First-principles data

Cs3 Pm1 Pr2 S6 (space group C2/m, no. 12) was studied in r²SCAN+rVV10, where its electron effective mass equals 0.51 m_e. Within r²SCAN+rVV10, γ-palladous chloride is found to have an electron effective mass of 0.70 m_e. Within r²SCAN+U, K1 Mn1 Mo2 O8 (space group P-1, no. 2) is found to have an electron effective mass of 15.00 m_e. Within r²SCAN+rVV10, Ba3 Bi2 Se6 (space group C2/m, no. 12) is found to have an electron effective mass of 0.44 m_e. C2H9N5O7 (space group P-1, no. 2) was studied in r²SCAN+rVV10, where its electron effective mass equals 33.00 m_e. Within r²SCAN+rVV10, strontium monoselenide (space group R3m, no. 160) is found to have an electron effective mass of 0.56 m_e. Ba4Nd2Cd3Se10 (space group Cmc21) was studied in r²SCAN+rVV10, where its electron effective mass equals 0.49 m_e. Within r²SCAN+rVV10, Au1 Li1 Te3 Th1 (space group Cmcm, no. 63) is found to have an electron effective mass of 0.89 m_e. Within r²SCAN+rVV10, protactinium(IV) chloride (space group I41/a, no. 88) is found to have an electron effective mass of 13.00 m_e. Within r²SCAN+rVV10, Ag1 As2 In1 Rb2 (space group Ibam, no. 72) is found to have an electron effective mass of 0.12 m_e. Within r2SCAN meta-GGA, CaEuNBr (space group R3m) is found to have an electron effective mass of 0.76 m_e. Cs3(NH3)4H3 (space group I-43d) was studied in r2SCAN meta-GGA, where its electron effective mass equals 2.80 m_e. Within r²SCAN+rVV10, Ac1 Na1 Se2 (space group R-3m, no. 166) is found to have an electron effective mass of 0.52 m_e. La6ReO12 (space group R-3) was studied in r2SCAN meta-GGA, where its electron effective mass equals 14.00 m_e. RbPu2O7 (space group Imma) was studied in r2SCAN meta-GGA, where its electron effective mass equals 3.10 m_e. Within r²SCAN+rVV10, Ag1 Bi1 Se3 Sn1 (space group P21/m, no. 11) is found to have an electron effective mass of 0.27 m_e. C8H10N2O3 (space group Cc, no. 9) was studied in r²SCAN+rVV10, where its electron effective mass equals 4.40 m_e. Within r²SCAN+rVV10, Ba1 Br4 Pu1 (space group C2/c, no. 15) is found to have an electron effective mass of 2.40 m_e. C16H18CdN12O2S2 (space group P-1, no. 2) was studied in r²SCAN+rVV10, where its electron effective mass equals 16.00 m_e. potassium metagermanate (space group Cmc21, no. 36) was studied in r2SCAN meta-GGA, where its electron effective mass equals 0.48 m_e. Within r2SCAN meta-GGA, anti-Ruddlesden–Popper Ca4As2O (space group I4/mmm, no. 139) is found to have an electron effective mass of 0.32 m_e. B5 Na1 O9 Sr1 (space group P21/c, no. 14) was studied in r2SCAN meta-GGA, where its electron effective mass equals 0.64 m_e. C3H19NNa2O12P2 (space group P-1) was studied in r²SCAN+rVV10, where its electron effective mass equals 0.98 m_e. C8H24O12Si8 (space group R-3, no. 148) was studied in r²SCAN+rVV10, where its electron effective mass equals 0.58 m_e. Ge4 O9 Sr1 (space group P321, no. 150) was studied in r2SCAN meta-GGA, where its electron effective mass equals 0.39 m_e. Within r2SCAN meta-GGA, B2 O8 Sr4 (space group P-1, no. 2) is found to have an electron effective mass of 0.78 m_e. Br1 Cl4 Rb1 Sn2 (space group I4/mcm, no. 140) was studied in r²SCAN+rVV10, where its electron effective mass equals 0.40 m_e. Within r²SCAN+rVV10, K2 P2 Ti1 (space group Ibam, no. 72) is found to have an electron effective mass of 2.20 m_e. C9H21AuBr5P (space group Cc, no. 9) was studied in r²SCAN+rVV10, where its electron effective mass equals 6.30 m_e. Within r²SCAN+rVV10, C5H7Cl2N5 (space group Pnma, no. 62) is found to have an electron effective mass of 2.50 m_e. Within r2SCAN meta-GGA, Cd1 Cl1 O3 V1 (space group Pnma, no. 62) is found to have an electron effective mass of 8.40 m_e. Cs1 Rb1 Se1 Te1 (space group P3m1, no. 156) was studied in r²SCAN+rVV10, where its electron effective mass equals 0.32 m_e.